DFT results

r2SCAN-L gives Rh5Fe in P4/mmm, no. 123 (remark: not the ground state; doubtful: it includes the strain energy of another functional's geometry) a formation energy of 0.0 eV/atom.
AM05 gives Mg3Y3AgCuZn in P-6, no. 174 (remark: doubtful: it includes the strain energy of another functional's geometry) a formation energy of -0.2 eV/atom.
PET-OMat-S (machine-learned potential) gives Co2Pb3 in P-3m1, no. 164 a formation energy of 0.4 eV/atom.
LDA predicts that InGa2Al2P5 in I-4m2, no. 119 (remark: doubtful: it includes the strain energy of another functional's geometry) has a formation energy of -0.4 eV/atom.
PBEsol+D3(BJ) gives Li2Ga2Se3Te in C2, no. 5 a formation energy of -0.8 eV/atom.
WC gives Mg2PbO4 in C2/m (remark: doubtful: it includes the strain energy of another functional's geometry) a formation energy of -1.9 eV/atom.
MACE-MPA-0 (machine-learned potential) gives Co7In in Fm-3m, no. 225 a formation energy of 0.2 eV/atom.
r2SCAN gives Ca3Hf2S7 in I4/mmm a formation energy of -1.9 eV/atom.
OFR2 predicts that CaTa7O9 in P4/mmm, no. 123 has a formation energy of -2.3 eV/atom.
WC gives ZrHfMoN3 in I4mm, no. 107 (remark: doubtful: it includes the strain energy of another functional's geometry) a formation energy of -1.4 eV/atom.
PBEsol gives Mn2Co4AlGe in P4/mmm, no. 123 a formation energy of -0.3 eV/atom.
HSE06 predicts that TaPt4S6Se4 in P3m1, no. 156 (remark: doubtful: it includes the strain energy of another functional's geometry) has a formation energy of -0.5 eV/atom.
PBEsol predicts that TiRuCN in R3m has a formation energy of -0.5 eV/atom.
PBEsol predicts that Ti6RhCu in I4/mmm, no. 139 has a formation energy of -0.3 eV/atom.
r2SCAN gives RbCoO6Br in P312, no. 149 a formation energy of -0.5 eV/atom.
vdW-DF3-opt2 gives Y2Pt5Si2 in P4/mmm, no. 123 a formation energy of -1.1 eV/atom.